Calculated properties

* rock-salt magnesia, F replacing O neighboring a vacant Mg site, charge 0, spin 1/2, about C4v symmetry, nucleus: O with 5 Mg at 2.14 to 2.23 Å, with the most spin: PBEsol on HSE06 geometries (remark: HSE06, which gave the structure, may spread the hole too far) ¹⁷O hyperfine coupling (A_xx + A_yy + A_zz)/3 -22.7 MHz, A_dip(¹⁷O) (A∥ = A_iso + 2A_dip) -68.0 MHz, oxygen-17 quadrupole coupling constant (QCC) -7.91 MHz, Voronoi spin population of the atom 0.466 electrons
* the reaction Si3H8* + Br* → SiH3SiH2SiH2* + HBr* on Si-terminated tetragonal WSi2(112) precovered with 6.4 Br per nm², 1.24 nm² cell: r2SCAN+rVV10//rev-vdW-DF2 (remark: the same calculation in rev-vdW-DF2 missed its lab check on clean surfaces' barriers; the layer has a lower arrangement that the search missed; the barrier may be too high, as the path starts above the reactants' lowest state; the surface itself rearranges; the layer rearranges into a higher form than its reference, and a lower one may exist) transition-state energy relative to that on the clean surface, both referenced to the gas phase 1.88 eV
* BAs (space group F-43m) doped with S to 2.3×10²¹ cm⁻³ (6.25% substitution of As), periodic neutral impurities, r2SCAN lattice of the undoped host, spin-orbit coupling neglected: HSE06 on r2SCAN geometries (remark: not checked against measurements) band velocity renormalization v/v_undoped at the Fermi surface (corrected for Brillouin-zone folding) 0.98, Fermi-surface spectral weight of the unfolded band 92 %, S-projected weight of the band at E_F 8.2 %, host band weight on the substitution site before doping (at the Fermi surface) 3.5 %
* α-cristobalite-phase SiO₂(101) with 4.9 surface Si-H species per nm², O atom (bonded to O and Si of the surface) of adsorbed atomic O, adsorbate coverage of 0.61 per nm²: r2SCAN on r2SCAN+rVV10 geometries (remark: at best metastable, as a reacted form is lower; a bond of the surface opens) ground-state q_Bader(O) -0.82 e
* Si(100)-(2×1), with one Cl on each dimer atom, F atom (in F5Ta; bonded to Ta; F-Ta 1.87 Å; one of 3 alike) of reacted TaF5 (turned into ClF5Ta (with Cl from the slab, on Si)), coverage 0.85 per nm²: HSE06 ΔSCF on r2SCAN+rVV10 geometries (remark: its lab check passed, but had no case like this; other products may be lower) F 1s BE (vs. E_vac of the adsorbate-free surface, one-point calibration to experiment) 690.71 eV
* reaction Ni(CH2CHCH2)(Cp)* → Ni(CH2CHCH2)* + (Cp)* on Ni-terminated δ-Ni2Si(100) (axes b < a < c) precovered with 13.4 Si per nm², slab area 1.05 × 10⁻¹⁴ cm² per cell: harmonic transition-state theory on rev-vdW-DF2 (remark: this method missed its lab check on clean surfaces' barriers; DFT didn't follow the whole path; may be too fast, as any rise to the separated fragments isn't counted) log10 of the fraction of gas-phase collisions with the surface that lead to reaction at 300 °C 0.0
* Mo₃Al (Pm3̄n, #223), Pt replacing Mo: optB86b-vdW on r2SCAN geometries (remark: not checked against measurements) solution energy of Pt relative to bulk Pt and bulk Mo 0.32 eV
* an O vacancy in amorphous In-Ga oxide (In:Ga = 3:1), 180-atom sample no. 6, Fermi level at the conduction band minimum, against ½O2: r2SCAN (remark: a learned potential made the glass; not checked against measurements; corrected for the glass's own relaxation) formation plus migration energy for long-range diffusion, from the lowest-energy site, charge state +2 2.71 eV
* thermal ALD of CuAl on Al/Cu-terminated η2-CuAl(001) (axes b < c < a) from Cu(P(CH3)3)Cp, then Al(CH3CH(CH2)CH3)3, doses: 10 Pa for 2 s then 100 Pa for 10 s, with 5 s purges: a mean-field microkinetic model on r2SCAN+rVV10//rev-vdW-DF2 (worse than guessing on published processes) (remark: this model missed its lab check; the precursor already loosens a ligand as it lands; the model has no sink for the precursor's carbon, so any that stays limits growth; growth; the amount may depend on the film's assumed reach; the co-reactant alone keeps depositing its own metal) net areal density of Al atoms added per cycle at 100 °C 13 atoms/nm², net areal density of Cu atoms added per cycle at 100 °C 11 atoms/nm²
* ordered Hf₀.₅Zr₀.₅O₂ (Pc, #7), Sr replacing Hf neighboring a vacant O site, polar orthorhombic phase, Hf and Zr in alternate (001) planes, charge -1, spin 1/2, on the O site with 2 Hf and 1 Zr at a mean 2.11 Å, about C1 symmetry, nucleus: O with 2 Hf at 2.12 to 2.24 Å and 2 Zr at 2.15 to 2.21 Å, 2.21 Å from the atom with the most spin: DD-PBE0 on HSE06 geometries ¹⁷O hyperfine coupling (A_xx + A_yy + A_zz)/3 -11.9 MHz, A_dip(¹⁷O) (A∥ = A_iso + 2A_dip) -1.53 MHz, oxygen-17 quadrupole coupling constant (QCC) -1.22 MHz, Voronoi spin population of the atom 0.012 electrons
* second intermediate on the aqueous pathway in which H₂O₂ keeps its O-O bond while breaking the Si-O bond of the SiF₃-OSi(OH)₃ cluster representing SiO₂, 3 further explicit waters, etchant at 1 mol/L, associative path; at this point: adduct: B3LYP-D4/C-PCM length of the Si–O bond to the leaving group 1.704 Å
* reaction Ir(EtCp)(chd)* → Ir(cyclo[CH2CHCHCHCHCH])(EtCp)* + H* on Ir(111) precovered with 5.0 O per nm², 1.61 nm² cell, chd: 1,3-cyclohexadiene: optB88-vdW//rev-vdW-DF2 (remark: the same calculation in rev-vdW-DF2 missed its lab check on clean surfaces' barriers) transition-state energy relative to that on the clean surface, both referenced to the gas phase -0.10 eV
* H interstitial in amorphous In-Al-O (In:Al = 2:1): HSE06 (relaxed in HSE06) (remark: a learned potential made the glass; not checked against measurements; only 6 of 12 sites gave a value; in r2SCAN it would probably ionise first at most sites; a larger cell would probably lower r2SCAN's barrier at some sites) standard deviation over sites of the lowest single-hop barrier, charge -1, from H on metal to a hydroxyl 0.22 eV
* gas-phase dissociative ionization e⁻ + Cu(acac)(PMe3) → Cu(acac)⁺ + PMe3 + 2 e⁻, acac: acetylacetonato: r2SCAN-D4//ωB97X-D3(BJ) (remark: not checked against measurements; the double hybrid and the other functionals disagree) thermodynamic threshold energy at 0 K 9.36 eV
* Ga₂O₃ in the amorphous phase, Ga atom (bonded to 5 O; 3.88 Å from the defect) at an O vacancy (charge +2; the missing O was bonded to 3 Ga; nearest metals Ga at 1.8 Å, Ga at 2.1 Å, Ga at 2.4 Å, Ga at 2.8 Å and Ga at 3.3 Å): r2SCAN (remark: not checked against measurements; a learned potential made the glass; the structure isn't a minimum in HSE06; includes a lasting rearrangement of the glass; without the cell's charged background, about 0.2 eV higher per unit of positive charge; with the core hole its sign may differ) initial-state contribution to the Ga 1s binding energy shift from the average over Ga atoms in the defect-free film -0.10 eV, defect-induced initial-state shift in the Ga 1s binding energy of the same atom -0.16 eV
* a-In-Ga-O (cation ratio In:Ga = 1:1), Ga atom (bonded to 5 O; 3.17 Å from the defect) at interstitial H (charge -1; as H on metal; nearest metals Ga at 1.5 Å, In at 2.3 Å, Ga at 3.2 Å, In at 3.3 Å and Ga at 3.3 Å): r2SCAN (remark: such values missed their lab check; a learned potential made the glass; usually not the lowest form at this charge) gallium-71 quadrupolar coupling C_Q -19.1 MHz, quadrupolar asymmetry parameter η_Q 0.24
* a-Ga-Zn-O (cation ratio Ga:Zn = 5:1), O atom (bonded to 2 Ga and 1 Zn; 2.67 Å from the defect) at an O vacancy with one H 2.2 Å away (charge -1; as H on metal; the missing O was bonded to 2 Ga and 1 Zn; the metals nearest to the vacant site are Ga at 1.4 Å, Ga at 1.6 Å, Zn at 2.4 Å, Ga at 2.7 Å and Zn at 3.1 Å): LAK on r2SCAN geometries (remark: such values missed their lab check; a learned potential made the glass; metals trap two of the electrons) oxygen-17 quadrupolar coupling C_Q 5.40 MHz
* W substituting for Ru at the coincidence interface of RuAl(110) with N-terminated TiN(111), substituting for Ru 0.6 Å from the interface plane, one solute atom per 1.64 nm², matched at 13:21 surface cells, rotated by 11.3°, TiN strained by 1.7% and -1.2%: r2SCAN (remark: not checked against measurements; an idealized interface, with no sites tried inside the TiN) impurity segregation energy with respect to a substitutional lattice site in bulk RuAl (negative if bound) -1.21 eV
* indium(III) phosphide (InP) (F4̄3m, #216), substitutional Ge on the P site at the In-core 30° Shockley partial, Burgers vector 1/6⟨112⟩, line along ⟨110⟩, glide plane (111), core structure: glide set, with its core atoms paired along the line, one defect per 16.7 Å of line: r2SCAN Ge nearest-neighbour distance at the dislocation core (q = +1) 2.52 Å, Loewdin partial charge of the germanium atom at the dislocation core, for overall defect charge +1 -0.38 e, distance of the lowest-energy site from the dislocation core centre, charge state +1 2.3 Å, Voronoi excess volume, before segregation, of its most favourable core site at charge +1 0.0 %
* ordered Mg₀.₅Zn₀.₅O (Pmc2₁, #26), Mo replacing Zn, alloy with an ordered atomic arrangement: r2SCAN with HSE06 band edges (remark: an unsure finite-size correction; such peaks were too low in GaN) luminescence band maximum for radiative capture of an electron by the defect with charge +3 1.48 eV
* WC (P-6m2), WC-type structure, under a constant hydrostatic pressure of 8 GPa, in shear on (0001) along [1-100], other stresses relaxed, stress and strain counted from the hydrostatic state: r2SCAN length of the most stretched W–C bond at 0% shear strain 2.186 Å, length of the most stretched W–C bond at 1.4% shear strain 2.201 Å, length of the most stretched W–C bond at 3.5% shear strain 2.226 Å, length of the most stretched W–C bond at 7% shear strain 2.273 Å, length of the most stretched W–C bond at 10.5% shear strain 2.331 Å, length of the most stretched W–C bond at 12.2% shear strain 2.371 Å
* bare NiSi (010) substrate (Pnma axes, b < a, c), C atom (bonded to H and 2 C, and to Si of the surface) of intact adsorbed CoCp2, adsorbate coverage of 0.89 per nm²: PBEsol ΔSCF on r2SCAN+rVV10 geometries (remark: not checked against measurements; the thin slab distorts; the surface is metastable, as it has a lower form; partly dissociated, with a bond stretched by over 18%; a bond of the surface opens) C 1s BE shift from C with 4 bonded H neighbors in CH₄ vapor (WF of the adsorbate-free surface added) -1.75 eV
* amorphous phase of In-Ga-Zn-O with 2:1:2 cation stoichiometry, In atom (with a share of the trapped electrons; neighbours O at 2.11, 2.23, 2.24, 2.25 and 2.41 Å; nearest metal In at 2.93 Å; 1.97 Å from the defect) at an O vacancy (charge 0; the missing O was bonded to 2 In and 1 Ga; nearest metals In at 1.5 Å, In at 2.0 Å, Ga at 2.1 Å, Ga at 3.2 Å and Zn at 3.4 Å): HSE06 ΔSCF on r2SCAN geometries (remark: not checked against measurements; a learned potential made the glass) In 3d BE shift vs. mean In BE of the defect-free film -0.51 eV
* disilicon dinitride oxide (Si₂N₂O), recoil event initiated on the oxygen sublattice, sinoite (c < b < a), bonded to 2 Si, 200-atom model, 0 K, kick ~3° from [100], 18° from aiming at a bonded neighbour, trajectory line 0.5 Å from the Si atom 1.6 Å ahead, 35.7 eV knock-on, one trajectory: HSE06 on r2SCAN geometries (remark: not checked against measurements) E_stored (relaxed defect configuration) 8.61 eV